Calculated properties

| compound | space group | theory | mixing enthalpy with respect to F-43m InAs and F-43m InSb [meV per atom] |
|---|---|---|---|
| In4SbAs3 | P-43m | DFT-PBE | 16.86 |